Calculated properties

## La<sub>5</sub>In<sub>2</sub>Bi<sub>2</sub> (Cmce)
r2SCAN results
bulk modulus: 47 GPa

## alpha-GeS
r²SCAN+D4 results
bulk modulus: 28 GPa
lab value: bulk modulus 40.7 GPa (alpha-SnS type)

## La2SnAs (Cmcm)
r²SCAN+rVV10 results
bulk modulus: 65 GPa

## Co2AuTe4 (Fd-3m)
r²SCAN+rVV10 results
bulk modulus: 88 GPa

## Y<sub>2</sub>TiN<sub>3</sub> (Immm)
r2SCAN results
bulk modulus: 195 GPa

## BiMn<sub>2</sub>O<sub>6</sub> (P-31m)
r2SCAN results
bulk modulus: 163 GPa

## C14 HfAl2 (P63/mmc)
r²SCAN+rVV10 results
bulk modulus: 130 GPa

## TbTiP (P4/nmm)
r2SCAN results
bulk modulus: 107 GPa

## CaMg<sub>4</sub>Cu<sub>2</sub> (P4<sub>2</sub>/mnm)
r2SCAN results
bulk modulus: 48 GPa

## Gd<sub>3</sub>Y<sub>3</sub>Fe<sub>23</sub> (R3m)
r2SCAN results
bulk modulus: 112 GPa

## Ag<sub>18</sub>Bi<sub>5</sub>RuSe<sub>18</sub> (P1)
r²SCAN+rVV10 results
bulk modulus: 41 GPa

## La<sub>4</sub>ZnSe<sub>3</sub> (I4/mmm)
r²SCAN+rVV10 results
bulk modulus: 67 GPa

## ZrVP (Pnma)
r2SCAN results
bulk modulus: 185 GPa

## Ca<sub>3</sub>Au<sub>2</sub>Bi<sub>2</sub> (Cmmm)
r²SCAN+rVV10 results
bulk modulus: 52 GPa

## Sc<sub>6</sub>FeCu<sub>5</sub> (Immm)
r2SCAN results
bulk modulus: 93 GPa

## Fe<sub>13</sub>Ir<sub>3</sub> (P4/mmm)
r2SCAN results
bulk modulus: 206 GPa

## BaMn<sub>23</sub>F<sub>48</sub> (P1)
r²SCAN+U results
bulk modulus: 69 GPa

## Sr<sub>2</sub>BiV<sub>3</sub>O<sub>11</sub> (P-1)
r2SCAN results
bulk modulus: 70 GPa

## TiCrC<sub>2</sub> (P6<sub>3</sub>/mmc)
r2SCAN results
bulk modulus: 259 GPa

## ordered AlSb<sub>0.5</sub>P<sub>0.5</sub> (I-42d)
r²SCAN+rVV10 results
bulk modulus: 73 GPa

## Mn<sub>13</sub>Fe<sub>3</sub> (Amm2)
r2SCAN results
bulk modulus: 89 GPa

## VTe (P4/nmm)
r²SCAN+rVV10 results
bulk modulus: 26 GPa

## X2-Sc<sub>2</sub>SiO<sub>5</sub> (C2/c)
r²SCAN+rVV10 results
bulk modulus: 121 GPa

## MoSi2-type Zr<sub>2</sub>Pd (I4/mmm)
PBEsol results
bulk modulus: 136 GPa

## Ca6Pb5 (Immm)
r²SCAN+rVV10 results
bulk modulus: 36 GPa

## PuAl<sub>2</sub>Ge (P4/mmm)
r2SCAN results
bulk modulus: 82 GPa

## MnSeO3 (Pnma)
r2SCAN results
bulk modulus: 88 GPa

## ScFePd<sub>6</sub> (P4/mmm)
r2SCAN results
bulk modulus: 172 GPa

## Mg<sub>8</sub>Mn<sub>3</sub>O<sub>11</sub> (R-3m)
r2SCAN results
bulk modulus: 165 GPa

## Ti<sub>7</sub>TaC<sub>8</sub> (Fm-3m)
r2SCAN results
bulk modulus: 273 GPa

## witherite (BaCO<sub>3</sub>)
r²SCAN+rVV10 results
bulk modulus: 57 GPa
lab value: bulk modulus 50 GPa (witherite, isothermal, pressure derivative assumed 4, DAC compression)

## HfNi2Ir (P4/mmm)
r2SCAN results
bulk modulus: 223 GPa